With r2SCAN+D3(BJ), we obtain for Sb substituting for Ti in ZrTiSe4 (P2/m) (1 in 4) a substitution energy E_sub of 3.55 eV.